First-principles data

reaction Zr(CH3CH(CH2)CH3)Br3* → ZrBr3* + CH3CH(CH2)CH3* on Al-terminated D023-ZrAl3(110) | harmonic transition-state theory on RPBE//rev-vdW-DF2 | log10 of the forward rate constant in s⁻¹ at 200 °C: 9.9 | log10 of the forward rate constant in s⁻¹ at 300 °C: 10.5 | log10 of the forward rate constant in s⁻¹ at 400 °C: 11.0 | log10(k_rev/s⁻¹) at 300 °C, per site at unit coverages: 9.0
hexagonal La2O3 (space group P-3m1), oxygen vacancy next to an aluminum dopant on a lanthanum site, charge -1, spin 1/2, on the O site with 4 La at a mean 2.39 Å, about Cs symmetry, nucleus: La with 6 O at 2.35 to 2.86 Å, 3.83 Å from the atom with the most spin | HSE06 hybrid DFT (remark: hardly checked against measurements for such a metal; the orbital term is left out, and may be large; the isotropic part lacks core polarization) | isotropic part of the ¹³⁹La hyperfine tensor: 127 MHz | anisotropic ¹³⁹La hyperfine coupling constant b (A∥ = a + 2b): 5.81 MHz
hydroxylated monoclinic HfO2 (-111) with terminal and bridging OH densities of 2.3 and 2.3 nm⁻² respectively, reaction OH* + HCOOH → O2CH* + H2O (surface group's replacement), A_cell = 1.31 nm² | rev-vdW-DF2//r2SCAN+rVV10 (remark: not checked against measurements) | reaction energy from separated reactants to separated products: -0.64 eV | final-state energy with the by-product desorbed, referenced to the isolated reactants (best site found): -0.95 eV | energy of reaction with all products still adsorbed, relative to the isolated reactants: -1.59 eV | ΔE for desorption of the volatile product: 0.95 eV
antipolar orthorhombic (Pbca) ZrO2 with uncompensated vacancies on 1.56% of the O sites, clamped to the polar phase's (111) plane at +2% biaxial strain, in its own lowest orientation, Zr32O63 cell | HSE06 on r2SCAN+rVV10 geometries (remark: not checked against measurements) | energy referenced to the polar Pca21 film: 3.9 meV per formula unit
Pca2₁ ZrO2 with 12.5% Al on cation sites, compensated by vacancies on 3.12% of O sites, (001) thin film under -2% biaxial strain, one quasirandom Zr28Al4O62 supercell | r2SCAN+rVV10 (remark: the polar phase is strongly distorted) | volume per cation site: 32.41 Å^3 | d_polar, anion average, referenced to fluorite sites: 0.172 angstrom | average in-plane normal stress, (σ_1 + σ_2)/2, tension positive: -8.5 GPa
SiH3SiH2SiH2 adsorbed on Si-terminated TaSi2(10-12) precovered with 7.9 CH3 per nm², 1.53 nm² cell | rev-vdW-DF2 (remark: this method missed its lab check on clean surfaces; the surface itself rearranges; the layer rearranges into a higher form than its reference, and a lower one may exist; an adsorbed state may be short-lived; the layer has a lower arrangement that the search missed) | change in adsorption energy relative to the clean surface (positive = weaker binding): 1.75 eV
otherwise H-covered diamond(110), reaction Cl* + H* → HCl(g) (recombinative desorption) at two bonded surface atoms (C-Cl and C-H), 1.07 nm² cell | ωB97M-V//r2SCAN+rVV10 (remark: r2SCAN+rVV10 missed its lab check on barriers; a higher saddle may lie on the way; the saddle may be that of another motion) | ΔE‡: 2.58 eV | reverse activation energy from the adsorbed products: 0.07 eV | energetic span of the reaction path, desorption included (largest rise from any state to a later one): 2.71 eV
GaP, aluminum interstitial, 1E20 defects/cc, defect charge +1, free-carrier scattering off | HSE06 (partly with r2SCAN force constants) + T-matrix and Boltzmann transport (remark: the same calculation in r2SCAN missed its lab check on dopants that give free carriers; the defect's scattering is probably a little low; may not be converged in the phonon mesh) | LTC at 300 K with a 20 nm boundary MFP: 5.64 W/m·K | LTC at 300 K with a 100 nm boundary MFP: 10.6 W/m·K | LTC at 300 K with a 1000 nm boundary MFP: 18.9 W/m·K